Computed values

At the revPBE level, Fe4TeSeO12 [Cmmm] shows a computed band gap of 0.0 eV.